Computed values

Q: What does DD-PBE0 on HSE06 geometries give for a substitutional zinc impurity at the silicon site in 3C-silicon carbide (3C polytype, charge +1, spin 3/2, about Td symmetry, nucleus: Si with 4 C at 1.87 to 1.89 Å, 1.87 Å from the atom with the most spin, mean of 12 alike) (remark: the isotropic part lacks core polarization)?
A: The isotropic ²⁹Si hyperfine coupling a is 6.85 MHz and the axial ²⁹Si hyperfine coupling b (A∥ = a + 2b) is -0.54 MHz.